{"formula": "DyYGeCl2", "sg": "P3m1", "xc": "r2SCAN+rVV10", "mh (∥ ab) [m_0]": 0.67, "hole effective mass along the c axis [m_0]": 17}
{"formula": "NbS2ICl", "sg": "#2", "xc": "r2SCAN+rVV10", "hole mass mh at 20° off the b-axis [m_0]": 2.5, "effective mass of holes in a direction inclined at 9° to [1−11] [m_0]": 3.4, "effective mass of holes in a direction inclined at 25° to [1−1−1] [m_0]": 8.7}
{"formula": "TlAc(SeO3)2", "sg": "#148", "xc": "DFT-r2SCAN", "mh (∥ ab) [m_0]": 2.6, "hole effective mass along the c axis [m_0]": 1.1}
{"formula": "Ba3SiO", "sg": "#74", "xc": "r2SCAN+rVV10", "hole effective mass along the c axis [m_0]": 0.15, "hole effective mass along the a axis [m_0]": 0.42, "hole effective mass along [010] [m_0]": 0.91}
{"formula": "K2Sc2UTe6", "sg": "C2/m", "xc": "r2SCAN+rVV10", "hole effective mass along the a axis [m_0]": 0.38, "hole effective mass along [010] [m_0]": 0.83, "out-of-plane hole effective mass (⊥ ab) [m_0]": 13}
{"formula": "NaTcBr5", "sg": "C2/c", "xc": "r2SCAN+rVV10", "effective mass of holes in the [10−1] direction [m_0]": 0.91, "hole effective mass along [010] [m_0]": 1.2, "effective mass of holes in a direction inclined at 8° to [101] [m_0]": 8.1}
{"formula": "MgAu2F8", "sg": "#14", "xc": "DFT-r2SCAN", "hole effective mass along [010] [m_0]": 1.6, "hole eff. mass (7° from c) [m_0]": 49}
{"formula": "C3H11ClNOP", "sg": "#2", "xc": "r2SCAN+rVV10", "hole mass mh at 20° off the b-axis [m_0]": 11, "hole effective mass at 21 degrees from the direction perpendicular to the bc plane [m_0]": 23, "valence-band hole effective mass at an angle of 7° to the reciprocal axis c* [m_0]": 36}